Calculated properties

When Hf3P4Ta (No. 156) is calculated with HSE06, the theoretical band-gap energy is 0.00 eV.